Formula; Symmetry; Functional; Remark; Energy of mixing from CsGeI3 and KGeI3 in the R3m structure [meV/atom]
rhombohedral CsGe2I6K; No. 160; GGA-PBEsol; doubtful: the cell and its end members may not have kept one structure; 0.599